First-principles data

Formula & Symmetry & System & Method & Result \\
\hline
TaVGe & #189 & titanium incorporated on the vanadium sublattice (Ti$_{V}$), 1 out of 9 & PBEsol & substitution energy -0.3 eV \\
MgCu2GeO4 & I-4 & - & PBEsol & volume 12 Å³ per atom \\